First-principles data

Task: estimate the hybrid DFT (HSE06) result for an atomically thin sheet of BiSbSe3 (remark: doubtful).
Answer: ionisation energy 6.16 eV

Q: What does DFT (PBEsol) give for the (010) surface of In4AlSb5 (Cm) (6.9 Å film)?
A: The ionisation energy is 4.68 eV.

Q: What does r2SCAN+D3(BJ) give for the point defect Bi_{Pt} in TiPtSe2Te2 (P-3m1) (1 out of 4)?
A: The a is 3.779 Å, the unit cell dimension c is 12.43 Å, the ⟨d_NN⟩ (dopant site, 6-fold coordination) is 2.944 Å and the per-atom volume change ΔV/V_0 is 6.116 %.

In the lab, Ga0.2In0.8P (alloy, F-43m) shows a band gap of 1.54 eV (single crystal, 300 K, direct, absorption).
Task: estimate the HSE06+D3(BJ)-ATM result for In4GaP5 (Cm).
Answer: calculated largest energy gap near the Fermi level 1.291 eV and calculated gap between the highest occupied and lowest unoccupied levels 1.291 eV

Q: What does optB88-vdW give for a Zr2SiGe(010) slab (Pmn2_1) (t_film = 14.0 Å)?
A: The DOS near E_F (about ±0.2 eV) is 0.502 states/eV per atom.

Q: What does hybrid DFT (HSE06) give for Cs2LiAgCl4 (P4mm) (remark: doubtful: it includes the strain energy of another functional's geometry)?
A: The excess enthalpy over a mechanical mixture of P4/nmm CsAgCl2 and P4/nmm CsLiCl2 is 3.501 meV/atom.

Task: estimate the DFT (LDA) result for a ZnGePAs(11-20) slab (R3m) (t_film = 3.9 Å) (remark: doubtful: it includes the strain energy of another functional's geometry).
Answer: surface energy σ 0.72 J/m2

Q: What does DFT (PBEsol) give for the point defect Se_{S} in BaNa2S2 (P-3m1) (1 out of 12)?
A: The energy of substitution is 0.16 eV.